Calculated properties

We ran r2SCAN on monoclinic Cu4Pt2Sr3 (space group C2/m, no. 12) and found that its theoretical energy gap including spin-orbit interaction is 0.00 eV. We ran r2SCAN on monoclinic Nb4Ta4Ti3 (space group C2/m, no. 12) and found that its theoretical energy gap including spin-orbit interaction is 0.00 eV. We ran r2SCAN+rVV10 on Sn3AsTe2 (space group I4/mmm) and found that its theoretical energy gap including spin-orbit interaction is 0.00 eV. We ran r2SCAN on tetragonal C2CuTh2 (space group I4/mmm, no. 139) and found that its theoretical energy gap including spin-orbit interaction is 0.00 eV. We ran r2SCAN on Ba2Au2Al6Ge3 (space group I4mm) and found that its theoretical energy gap including spin-orbit interaction is 0.00 eV. When rhombohedral Ir3La8PdTe4 (space group R-3m, no. 166) is calculated with r2SCAN+rVV10, the theoretical energy gap including spin-orbit interaction is 0.00 eV. We ran r2SCAN on tetragonal Al3BaPt (space group I4mm, no. 107) and found that its theoretical energy gap including spin-orbit interaction is 0.00 eV. When hexagonal Ge3LaW (space group P6_3/mmc, no. 194) is calculated with r2SCAN, the theoretical energy gap including spin-orbit interaction is 0.00 eV.